First-principles data

Li2YbVF8 (I-4) | r2SCAN+U | nearest neighbours (Li–F): 1.88 Å | nearest neighbours (V–F): 2.04 Å | nearest neighbours (Yb–F): 2.20 Å